Simulation summary

crystal; symmetry; system; method; magnetic moment [μB per atom]
Fe₁₁Si; No. 65; (010)-oriented surface, t_film = 17.7 Å; PBEsol; 1.90